Formula, Symmetry, Case, Method, Remark, Result
lanthanum iridium germanide (LaIr4Ge6), I-42m, -, DFT-PBEsol, without LO-TO splitting, highest optical phonon frequency at Γ 297 cm^-1
(10-10) hexagonal Ti3Sn surface, -, thickness t = 5.1 Å, DFT-r2SCAN, -, WF 4.46 eV
Sb2Se2Te, R3m, "Cu_Sb (next to 3 Se and 3 Te), 1 out of 14", DFT-HSE06, doubtful: it includes the strain energy of another functional's geometry, substitutional energy 0.89 eV
FeB-type TiSi, Pnma, "Sb substituting for Ti, 1 in 16", SevenNet-0 (machine-learned potential), -, substitutional energy 3.48 eV